According to DFT (PBEsol), trigonal GaAlNP (P3m1) ([112̄0] axis strained uniaxially by -1.2%) has a mean transverse normal strain of 0.380 %.